Formula	Symmetry	Case	Method	Remark	Result
Sc2SbBi	P63/mmc	at 1.5 GPa	r²SCAN	-	minimum optical phonon frequency ω_min at the Γ point (imaginary modes negative) 59.64 cm^-1
Li2CaCl2Br2	Cmmm	-	GGA-PBEsol	-	minimum optical phonon frequency ω_min at the Γ point (imaginary modes negative) -65.77 cm^-1; one-third of the trace of the high-frequency dielectric tensor 3.203; directionally averaged long-wavelength refractive index 1.790
CdAlGaSe3Te	P1	-	r²SCAN	-	minimum optical phonon frequency ω_min at the Γ point (imaginary modes negative) 58.51 cm^-1; one-third of the trace of the high-frequency dielectric tensor 6.420; directionally averaged long-wavelength refractive index 2.534
Sb3AlN3P	P3m1	-	MACE-MPA-0 (machine-learned potential)	doubtful: it relaxed to a cell whose proportions differ from the given one's by over 8%	minimum optical phonon frequency ω_min at the Γ point (imaginary modes negative) 12.69 cm^-1
intermetallic MgPt2Ga	I4/mmm	-	GGA-PBEsol	-	minimum optical phonon frequency ω_min at the Γ point (imaginary modes negative) 65.80 cm^-1; phonon-limited in-plane resistivity ρ_ab at 300 K 8.006 μΩ·cm; e-ph resistivity at 300 K (I ∥ c) 3.191 μΩ·cm; electron-phonon interaction constant lambda 0.222; electronic mean free path at T = 300 K 26.86 nm
bismuth indium oxide (BiInO3)	Pna21	+1.2% biaxial strain in the (001) plane	GGA-PBEsol	-	minimum optical phonon frequency ω_min at the Γ point (imaginary modes negative) 63.17 cm^-1; one-third of the trace of the high-frequency dielectric tensor 6.274; directionally averaged long-wavelength refractive index 2.505
intermetallic ZrRhPdAu	Pmmm	-0.8% uniaxial strain along [010]	HSE	-	minimum optical phonon frequency ω_min at the Γ point (imaginary modes negative) 110.0 cm^-1
intermetallic AgTaWMo	Cmm2	-	PET-OMat-S (machine-learned potential)	-	minimum optical phonon frequency ω_min at the Γ point (imaginary modes negative) 26.20 cm^-1
intermetallic TaMo7	Im-3m	-	GGA-PBEsol	-	minimum optical phonon frequency ω_min at the Γ point (imaginary modes negative) 148.0 cm^-1; electron-phonon interaction constant lambda 0.315; electronic mean free path at T = 300 K 16.29 nm
NaRa2O6Br	Fm-3m	on the lattice of NaRa2O6I	GGA-PBEsol	-	minimum optical phonon frequency ω_min at the Γ point (imaginary modes negative) 82.23 cm^-1; double refraction (n_e − n_o) 0.000
Ca2Os2Ge2C	C2/m	+3.6% shear strain between [010] and [001]	GGA-PBEsol	-	minimum optical phonon frequency ω_min at the Γ point (imaginary modes negative) 103.6 cm^-1
B3AlN3As	Amm2	at 1.5 GPa	GGA-PBEsol	-	minimum optical phonon frequency ω_min at the Γ point (imaginary modes negative) -53.49 cm^-1
2H-TaS2	-	+3% biaxial strain in the (0001) plane, other dimensions held	rev-vdW-DF2	-	minimum optical phonon frequency ω_min at the Γ point (imaginary modes negative) 24.71 cm^-1
gallium bismuth selenide (GaBiSe)	P21/m	-	rVV10	-	minimum optical phonon frequency ω_min at the Γ point (imaginary modes negative) 36.22 cm^-1
lanthanum yttrium molybdenum nitride (LaYMo2N6)	Amm2	-2.25% biaxial strain in the (010) plane, other dimensions held	GGA-PBEsol	-	minimum optical phonon frequency ω_min at the Γ point (imaginary modes negative) 85.60 cm^-1
Pb2Mg2SeSTe2	Pm	-	r²SCAN	-	minimum optical phonon frequency ω_min at the Γ point (imaginary modes negative) 37.97 cm^-1
barium gold phosphide (Ba2AuP)	R-3m	-	GGA-PBEsol	-	minimum optical phonon frequency ω_min at the Γ point (imaginary modes negative) 57.21 cm^-1
lanthanum nickel arsenide (LaNiAs)	P63/mmc	-	SevenNet-l3i5 (machine-learned potential)	-	minimum optical phonon frequency ω_min at the Γ point (imaginary modes negative) 64.35 cm^-1
Zn4SSeTe2	Cm	-1.5% uniaxial strain along [010]	PET-OMat-S (machine-learned potential)	-	minimum optical phonon frequency ω_min at the Γ point (imaginary modes negative) 38.70 cm^-1
Al3PAs2	Imm2	at 2 GPa	GGA-PBEsol	-	minimum optical phonon frequency ω_min at the Γ point (imaginary modes negative) 88.71 cm^-1; average lattice thermal conductivity at 300 K 43.66 W/m·K; orientation-averaged phonon thermal conductivity at 300 K for isotopically pure material 43.66 W/m·K
ZrCu2Ga2	I4/mmm	-	GGA-PBEsol	-	minimum optical phonon frequency ω_min at the Γ point (imaginary modes negative) 89.94 cm^-1
intermetallic TiCuAl	P4/nmm	-	MACE-MPA-0 (machine-learned potential)	-	minimum optical phonon frequency ω_min at the Γ point (imaginary modes negative) 115.7 cm^-1
Ru2Ga3	I4/mmm	-0.75% uniaxial strain along [100]	MACE-MPA-0 (machine-learned potential)	-	minimum optical phonon frequency ω_min at the Γ point (imaginary modes negative) 96.01 cm^-1
intermetallic CoSn2	I4/mcm	+3% uniaxial strain along [110], other dimensions held	r²SCAN	-	minimum optical phonon frequency ω_min at the Γ point (imaginary modes negative) 92.41 cm^-1